Ti2Mn2Ir2ZnAl (P-4m2) / r2SCAN meta-GGA / states at Fermi level with spin-orbit coupling: 0.68 per eV per atom / cohesive energy with spin-orbit coupling: 4.82 eV/atom
Mn1 Pd8 Sb2 (Imm2) / r2SCAN meta-GGA / states at Fermi level with spin-orbit coupling: 0.45 per eV per atom
Al3 C3 Sc4 W2 (C2/c) / r2SCAN meta-GGA / states at Fermi level with spin-orbit coupling: 0.40 per eV per atom / cohesive energy with spin-orbit coupling: 5.94 eV/atom
Au2 La3 Sn4 (C2/m) / r2SCAN meta-GGA / states at Fermi level with spin-orbit coupling: 0.52 per eV per atom